Simulation summary

AuSbTeSe (R3m) was studied in PET-OMAD-S (machine-learned potential), where its volume equals 24.2 Å³/atom.